Within r2SCAN+rVV10, a shorted Hf0.5Zr0.5O2 FeCAP (Pca21 phase, (001) orientation) with RuAl(110) on both sides (8 cation planes thick, ordered alloy, CsCl-type RuAl strained to fit the film, abrupt single-domain model, polarization counted from cubic fluorite, with 1/2 O removed and 1/2 F added for each outermost cation at its top interface, polarized away from the top interface, planes counted from the interface that the polarization points away from) (remark: not checked against measurements) is found to have a DOS(E_F) of cation plane 1 of 0.094 per eV per cation, a DOS(E_F) of cation plane 2 of 0.0045 per eV per cation, a DOS(E_F) of cation plane 3 of 0.00028 per eV per cation, a DOS(E_F) of cation plane 4 of 2.5e-05 per eV per cation, a DOS(E_F) of cation plane 5 of 4.3e-05 per eV per cation and a DOS(E_F) of cation plane 6 of 0.00047 per eV per cation.
Within r2SCAN+rVV10, a ferroelectric o-phase (Pca21) Hf0.5Zr0.5O2 (001) layer between two grounded Ti-terminated TiN (111) contacts (8 cation planes thick, ordered alloy, rock-salt TiN strained to fit the film, abrupt single-domain model, polarization counted from cubic fluorite, with Ru in place of the metal of the electrode's first plane at its top interface, polarized away from the top interface, planes counted from the interface that the polarization points away from) (remark: not checked against measurements; the film became distorted at an interface) is found to have a DOS(E_F) of cation plane 1 of 0.026 per eV per cation, a DOS(E_F) of cation plane 2 of 0.0016 per eV per cation, a DOS(E_F) of cation plane 3 of 0.00017 per eV per cation, a DOS(E_F) of cation plane 4 of 8.2e-05 per eV per cation, a DOS(E_F) of cation plane 5 of 0.00066 per eV per cation and a DOS(E_F) of cation plane 6 of 0.0098 per eV per cation.